r²SCAN gives Al2MgO4 (R3m) an avg. Bader vol. (Mg) of 4.9 Å³, an avg. Bader vol. (Al) of 3.2 Å³ and an avg. Bader vol. (O) of 13.7 Å³.
r²SCAN predicts that Al2PdSc4Zn (R-3m) has an avg. Bader vol. (Sc) of 12.1 Å³, an avg. Bader vol. (Pd) of 27.5 Å³, an avg. Bader vol. (Zn) of 23.2 Å³ and an avg. Bader vol. (Al) of 26.1 Å³.
r²SCAN+rVV10 predicts that C10H8BiCl3N2 (P-1) has an avg. Bader vol. (N) of 14.4 Å³, an avg. Bader vol. (H) of 6.0 Å³, an avg. Bader vol. (Bi) of 20.6 Å³, an avg. Bader vol. (C) of 10.6 Å³ and an avg. Bader vol. (Cl) of 33.4 Å³.
r²SCAN gives Cu2MnNi (I4/mmm) an avg. Bader vol. (Mn) of 10.7 Å³, an avg. Bader vol. (Ni) of 12.4 Å³ and an avg. Bader vol. (Cu) of 12.0 Å³.
r²SCAN gives La3Rh4Sn4 (Immm) an avg. Bader vol. (La) of 21.8 Å³, an avg. Bader vol. (Rh) of 23.5 Å³ and an avg. Bader vol. (Sn) of 21.7 Å³.
r²SCAN gives Au2NbPd (P4/mmm) an avg. Bader vol. (Nb) of 14.1 Å³, an avg. Bader vol. (Pd) of 15.6 Å³ and an avg. Bader vol. (Au) of 18.6 Å³.
r²SCAN gives LaMg2Si2 (I4/mmm) an avg. Bader vol. (La) of 24.3 Å³, an avg. Bader vol. (Mg) of 6.8 Å³ and an avg. Bader vol. (Si) of 35.0 Å³.
r²SCAN predicts that InLi8O6 (R-3) has an avg. Bader vol. (Li) of 2.9 Å³, an avg. Bader vol. (In) of 11.4 Å³ and an avg. Bader vol. (O) of 16.6 Å³.
r²SCAN predicts that V4W2C3As3 (C2/c) has an avg. Bader vol. (V) of 8.7 Å³, an avg. Bader vol. (W) of 12.8 Å³, an avg. Bader vol. (C) of 10.7 Å³ and an avg. Bader vol. (As) of 18.5 Å³.
r²SCAN predicts that MnSeTe (F-43m) has an avg. Bader vol. (Mn) of 11.2 Å³, an avg. Bader vol. (Te) of 33.6 Å³ and an avg. Bader vol. (Se) of 29.4 Å³.
r²SCAN+rVV10 predicts that Cs4HfTe4 (I-42m) has an avg. Bader vol. (Cs) of 43.1 Å³, an avg. Bader vol. (Hf) of 17.1 Å³ and an avg. Bader vol. (Te) of 61.9 Å³.
r²SCAN+rVV10 predicts that C8H5CoKO5 (C2/c) has an avg. Bader vol. (K) of 20.4 Å³, an avg. Bader vol. (Co) of 9.3 Å³, an avg. Bader vol. (H) of 5.9 Å³, an avg. Bader vol. (C) of 9.6 Å³ and an avg. Bader vol. (O) of 15.0 Å³.